WAl4 [Cm]; r²SCANh; magnetic moment: 0.03 Bohr magnetons per atom